Calculated properties

[r2SCAN+SOC] intermetallic ScAgZnAl in F-43m, No. 216: DOS within ~0.2 eV of EF = 0.283 states/eV per atom, Fermi-surface average of vF = 8.483 10⁵ m/s
[GGA-PBEsol] intermetallic Zr3Co2PdAl3 in P31m, No. 157, Pd_Zr^0, 27-atom cell: DOS within ~0.4 eV of EF = 0.666 states/eV per atom
[HSE] indium gallium aluminum nitride In3Ga2Al3N8 in Cmm2, No. 35: calculated widest DOS gap near the Fermi level EF = 2.262 eV, calculated energy separation between the highest filled and lowest empty states = 2.262 eV
[HSE] calcium iron nitride Ca3FeN3 in Cmcm, No. 63, (001) slab, 12.4 Å film (remark: doubtful: the gap is so narrow that the bands may be crossed or inverted): calculated band gap = 0.03 eV
[r2SCAN+rVV10] La2Cu2O5 in Pbam, Cd substituting for Cu, 1 in 8: DOS within ~0.4 eV of EF = 0.218 states/eV per atom
[GGA-PBEsol] Ti6MoCo5 in Cmmm: DOS within ~0.4 eV of EF = 0.933 states/eV per atom, G_VRH = 69.64 GPa, Young's modulus E in the Hill approximation = 186.7 GPa, Poisson's ratio (Voigt–Reuss–Hill average) = 0.341, longitudinal wave velocity of the polycrystalline aggregate = 6.326 km s⁻¹, transverse elastic wave velocity in the polycrystal = 3.110 km s⁻¹
[HSE] rhodium aluminum chloride RhAlCl6, nanosheet: calculated widest DOS gap near the Fermi level EF = 3.728 eV, calculated energy separation between the highest filled and lowest empty states = 3.728 eV
[GGA-PBEsol] Ti3Ir2In3 in P-62m, (10-10) surface, 6.3 Å film: E_surf = 2.06 J/m^2
[LDA] intermetallic Ti2Ga in Cmcm, No. 63: DOS within ~0.2 eV of EF = 1.085 states/eV per atom
[GGA-PBEsol] double perovskite NaLa2RuO6, Li_Na, 1 in 4 (remark: not the ground state): net spin magnetic moment per cell = 12 μ_B, largest on-site spin moment = 1.608 μ_B
[GGA-PBEsol] (010) BaCuSbSe3 surface in P2_1/m, No. 11, 8.2 Å film: E_surf = 0.40 J/m^2
[vdW-DF3-opt2] Re2SSe2Te in P-1, No. 2: calculated smallest direct gap = 1.077 eV